potassium pentadecaphosphide [P-1, triclinic]; r2SCAN+rVV10; zz component of the K electric-field-gradient tensor in its principal axis system: -1.64 ×10²¹ V/m²; K-site field-gradient asymmetry parameter: 0.19; magnitude of e²qQ/h at the K site: 2.39 MHz; highest pure quadrupole resonance frequency of potassium: 1.20 MHz
CsHPd [Cmcm, orthorhombic]; r2SCAN+rVV10; zz component of the Cs electric-field-gradient tensor in its principal axis system: -8.93 ×10²¹ V/m²; Cs-site field-gradient asymmetry parameter: 0.60; magnitude of e²qQ/h at the Cs site: 0.740 MHz; highest pure quadrupole resonance frequency of cesium: 0.153 MHz; zz component of the H electric-field-gradient tensor in its principal axis system: -0.62 ×10²¹ V/m²; H-site field-gradient asymmetry parameter: 0.62
AgCdCl6Y [P-31c, trigonal]; r2SCAN+rVV10; zz component of the Cl electric-field-gradient tensor in its principal axis system: -7.60 ×10²¹ V/m²; Cl-site field-gradient asymmetry parameter: 0.68; magnitude of e²qQ/h at the Cl site: 15.0 MHz; highest pure quadrupole resonance frequency of chlorine: 8.07 MHz
CoGe2PdSr [I-4m2, tetragonal]; r²SCAN; zz component of the Ge electric-field-gradient tensor in its principal axis system: 8.51 ×10²¹ V/m²; Ge-site field-gradient asymmetry parameter: 0.17; magnitude of e²qQ/h at the Ge site: 40.3 MHz; highest pure quadrupole resonance frequency of germanium: 6.70 MHz
Ba2Sc2Sn2O [I4/mmm]; r²SCAN; zz component of the Ba electric-field-gradient tensor in its principal axis system: 4.82 ×10²¹ V/m²; Ba-site field-gradient asymmetry parameter: 0.00; magnitude of e²qQ/h at the Ba site: 27.5 MHz; highest pure quadrupole resonance frequency of barium: 13.8 MHz; zz component of the Sc electric-field-gradient tensor in its principal axis system: 0.48 ×10²¹ V/m²; Sc-site field-gradient asymmetry parameter: 0.84
Ag2Au5Cu2 [C2/m, monoclinic]; r²SCAN; zz component of the Cu electric-field-gradient tensor in its principal axis system: -0.84 ×10²¹ V/m²; Cu-site field-gradient asymmetry parameter: 0.73; magnitude of e²qQ/h at the Cu site: 4.47 MHz; highest pure quadrupole resonance frequency of copper: 2.43 MHz; zz component of the Ag electric-field-gradient tensor in its principal axis system: -1.51 ×10²¹ V/m²; Ag-site field-gradient asymmetry parameter: 0.79
Ge2O8PaTb [I-4m2, tetragonal]; r²SCAN; zz component of the Pa electric-field-gradient tensor in its principal axis system: -3.14 ×10²¹ V/m²; Pa-site field-gradient asymmetry parameter: 0.00
NSc2Sn2Y2 [I4/mmm, tetragonal]; r²SCAN; zz component of the Y electric-field-gradient tensor in its principal axis system: -3.42 ×10²¹ V/m²; Y-site field-gradient asymmetry parameter: 0.00; zz component of the Sc electric-field-gradient tensor in its principal axis system: -7.20 ×10²¹ V/m²; Sc-site field-gradient asymmetry parameter: 0.23; magnitude of e²qQ/h at the Sc site: 38.3 MHz; highest pure quadrupole resonance frequency of scandium: 8.16 MHz
CaGe2LaNi4 [P-6m2, hexagonal]; r²SCAN; zz component of the Ca electric-field-gradient tensor in its principal axis system: -3.13 ×10²¹ V/m²; Ca-site field-gradient asymmetry parameter: 0.00; magnitude of e²qQ/h at the Ca site: 3.09 MHz; highest pure quadrupole resonance frequency of calcium: 0.661 MHz; zz component of the La electric-field-gradient tensor in its principal axis system: -16.1 ×10²¹ V/m²; La-site field-gradient asymmetry parameter: 0.00
ordered Rb0.75K0.25Br [Cmmm, orthorhombic]; r2SCAN+rVV10; zz component of the K electric-field-gradient tensor in its principal axis system: 0.156 ×10²¹ V/m²; K-site field-gradient asymmetry parameter: 0.77; magnitude of e²qQ/h at the K site: 0.228 MHz; highest pure quadrupole resonance frequency of potassium: 0.125 MHz
Co7Cu2Zr3 [R-3m, rhombohedral]; r²SCAN; zz component of the Cu electric-field-gradient tensor in its principal axis system: -5.22 ×10²¹ V/m²; Cu-site field-gradient asymmetry parameter: 0.00; magnitude of e²qQ/h at the Cu site: 27.8 MHz; highest pure quadrupole resonance frequency of copper: 13.9 MHz
Ag2CaSn2 [I4/mmm, tetragonal]; r²SCAN; zz component of the Sn electric-field-gradient tensor in its principal axis system: 4.10 ×10²¹ V/m²; Sn-site field-gradient asymmetry parameter: 0.00
Se2Te [R-3m, rhombohedral]; r2SCAN+rVV10; zz component of the Te electric-field-gradient tensor in its principal axis system: 1.80 ×10²¹ V/m²; Te-site field-gradient asymmetry parameter: 0.00; zz component of the Se electric-field-gradient tensor in its principal axis system: 2.04 ×10²¹ V/m²; Se-site field-gradient asymmetry parameter: 0.00
Au11SrZn [C2/m, monoclinic]; r²SCAN; zz component of the Zn electric-field-gradient tensor in its principal axis system: -6.45 ×10²¹ V/m²; Zn-site field-gradient asymmetry parameter: 0.52; magnitude of e²qQ/h at the Zn site: 19.0 MHz; highest pure quadrupole resonance frequency of zinc: 5.45 MHz
Sc3FePd12 [P4/mmm]; r²SCAN; zz component of the Fe electric-field-gradient tensor in its principal axis system: -1.03 ×10²¹ V/m²; Fe-site field-gradient asymmetry parameter: 0.00
Br8CsIn2Rb [I-4, tetragonal]; r2SCAN+rVV10; zz component of the Cs electric-field-gradient tensor in its principal axis system: 0.159 ×10²¹ V/m²; Cs-site field-gradient asymmetry parameter: 0.00; magnitude of e²qQ/h at the Cs site: 0.013 MHz; highest pure quadrupole resonance frequency of cesium: 0.003 MHz; zz component of the Rb electric-field-gradient tensor in its principal axis system: 0.37 ×10²¹ V/m²; Rb-site field-gradient asymmetry parameter: 0.00
Au5GeBi2 [Cm]; r²SCAN; zz component of the Ge electric-field-gradient tensor in its principal axis system: 4.78 ×10²¹ V/m²; Ge-site field-gradient asymmetry parameter: 0.32; magnitude of e²qQ/h at the Ge site: 22.6 MHz; highest pure quadrupole resonance frequency of germanium: 3.74 MHz; zz component of the Bi electric-field-gradient tensor in its principal axis system: 18.2 ×10²¹ V/m²; Bi-site field-gradient asymmetry parameter: 0.53
VWMn2 [P4/mmm]; r²SCAN; zz component of the Mn electric-field-gradient tensor in its principal axis system: 0.31 ×10²¹ V/m²; Mn-site field-gradient asymmetry parameter: 0.00; magnitude of e²qQ/h at the Mn site: 2.49 MHz; highest pure quadrupole resonance frequency of manganese: 0.746 MHz
Nb4CoNi [P4/mcc]; r²SCAN; zz component of the Nb electric-field-gradient tensor in its principal axis system: -4.57 ×10²¹ V/m²; Nb-site field-gradient asymmetry parameter: 0.92; magnitude of e²qQ/h at the Nb site: 35.4 MHz; highest pure quadrupole resonance frequency of niobium: 5.47 MHz; zz component of the Co electric-field-gradient tensor in its principal axis system: 0.75 ×10²¹ V/m²; Co-site field-gradient asymmetry parameter: 0.00
CuF7Os [Imma, orthorhombic]; r2SCAN+U; zz component of the Cu electric-field-gradient tensor in its principal axis system: 24.2 ×10²¹ V/m²; Cu-site field-gradient asymmetry parameter: 0.18; magnitude of e²qQ/h at the Cu site: 129 MHz; highest pure quadrupole resonance frequency of copper: 64.7 MHz
Ba2HfS2Te2 [I4/mmm, tetragonal]; r2SCAN+rVV10; zz component of the Ba electric-field-gradient tensor in its principal axis system: 1.70 ×10²¹ V/m²; Ba-site field-gradient asymmetry parameter: 0.00; magnitude of e²qQ/h at the Ba site: 9.71 MHz; highest pure quadrupole resonance frequency of barium: 4.85 MHz; zz component of the Hf electric-field-gradient tensor in its principal axis system: 8.76 ×10²¹ V/m²; Hf-site field-gradient asymmetry parameter: 0.00
Tl5SbSe6 [C2/m]; r2SCAN+rVV10; zz component of the Sb electric-field-gradient tensor in its principal axis system: 1.53 ×10²¹ V/m²; Sb-site field-gradient asymmetry parameter: 0.03; magnitude of e²qQ/h at the Sb site: 20.1 MHz; highest pure quadrupole resonance frequency of antimony: 6.04 MHz
As3Hf2Si [P-4m2, tetragonal]; r²SCAN; zz component of the Hf electric-field-gradient tensor in its principal axis system: -3.72 ×10²¹ V/m²; Hf-site field-gradient asymmetry parameter: 0.55; magnitude of e²qQ/h at the Hf site: 303 MHz; highest pure quadrupole resonance frequency of hafnium: 62.9 MHz; zz component of the Si electric-field-gradient tensor in its principal axis system: -8.01 ×10²¹ V/m²; Si-site field-gradient asymmetry parameter: 0.00
Al2Hf6Ni [P-62m, hexagonal]; r²SCAN; zz component of the Ni electric-field-gradient tensor in its principal axis system: 8.95 ×10²¹ V/m²; Ni-site field-gradient asymmetry parameter: 0.00; magnitude of e²qQ/h at the Ni site: 35.0 MHz; highest pure quadrupole resonance frequency of nickel: 17.5 MHz; zz component of the Al electric-field-gradient tensor in its principal axis system: 3.11 ×10²¹ V/m²; Al-site field-gradient asymmetry parameter: 0.00
F6LiTl3 [Fm-3m, cubic]; r²SCAN; zz component of the Li electric-field-gradient tensor in its principal axis system: 0.00 ×10²¹ V/m²; zz component of the F electric-field-gradient tensor in its principal axis system: 9.25 ×10²¹ V/m²; F-site field-gradient asymmetry parameter: 0.00
LiAsF6·3H2O [P6_3mc, hexagonal]; r2SCAN+rVV10; zz component of the Li electric-field-gradient tensor in its principal axis system: 0.023 ×10²¹ V/m²; Li-site field-gradient asymmetry parameter: 0.00; magnitude of e²qQ/h at the Li site: 0.022 MHz; highest pure quadrupole resonance frequency of lithium: 0.011 MHz; zz component of the H electric-field-gradient tensor in its principal axis system: 4.16 ×10²¹ V/m²; H-site field-gradient asymmetry parameter: 0.11
C4H16Cl4CuN2O2 [C2/c]; r2SCAN+rVV10; zz component of the N electric-field-gradient tensor in its principal axis system: -2.47 ×10²¹ V/m²; N-site field-gradient asymmetry parameter: 0.78; magnitude of e²qQ/h at the N site: 1.22 MHz; highest pure quadrupole resonance frequency of nitrogen: 1.15 MHz; zz component of the Cu electric-field-gradient tensor in its principal axis system: -14.9 ×10²¹ V/m²; Cu-site field-gradient asymmetry parameter: 0.05
C2FeLu [Amm2, orthorhombic]; r²SCAN; zz component of the Lu electric-field-gradient tensor in its principal axis system: 1.26 ×10²¹ V/m²; Lu-site field-gradient asymmetry parameter: 0.17; magnitude of e²qQ/h at the Lu site: 106 MHz; highest pure quadrupole resonance frequency of lutetium: 22.7 MHz; zz component of the Fe electric-field-gradient tensor in its principal axis system: 7.00 ×10²¹ V/m²; Fe-site field-gradient asymmetry parameter: 0.89
P2SrZn2 [P-3m1, trigonal]; r²SCAN; zz component of the Sr electric-field-gradient tensor in its principal axis system: -1.58 ×10²¹ V/m²; Sr-site field-gradient asymmetry parameter: 0.00; magnitude of e²qQ/h at the Sr site: 11.6 MHz; highest pure quadrupole resonance frequency of strontium: 1.94 MHz; zz component of the Zn electric-field-gradient tensor in its principal axis system: 1.28 ×10²¹ V/m²; Zn-site field-gradient asymmetry parameter: 0.00
BiEu3Hf4O14 [R-3m, rhombohedral]; r²SCAN; zz component of the Bi electric-field-gradient tensor in its principal axis system: -27.7 ×10²¹ V/m²; Bi-site field-gradient asymmetry parameter: 0.00; magnitude of e²qQ/h at the Bi site: 282 MHz; highest pure quadrupole resonance frequency of bismuth: 47.1 MHz
HfNiTe2 [Cmce, orthorhombic]; r2SCAN+rVV10; zz component of the Ni electric-field-gradient tensor in its principal axis system: -0.67 ×10²¹ V/m²; Ni-site field-gradient asymmetry parameter: 0.16; magnitude of e²qQ/h at the Ni site: 2.61 MHz; highest pure quadrupole resonance frequency of nickel: 1.31 MHz; zz component of the Hf electric-field-gradient tensor in its principal axis system: 20.8 ×10²¹ V/m²; Hf-site field-gradient asymmetry parameter: 0.35
BaIn2Sn6 [Immm]; r²SCAN; zz component of the Ba electric-field-gradient tensor in its principal axis system: 9.46 ×10²¹ V/m²; Ba-site field-gradient asymmetry parameter: 0.37; magnitude of e²qQ/h at the Ba site: 54.0 MHz; highest pure quadrupole resonance frequency of barium: 27.6 MHz; zz component of the In electric-field-gradient tensor in its principal axis system: 3.03 ×10²¹ V/m²; In-site field-gradient asymmetry parameter: 0.61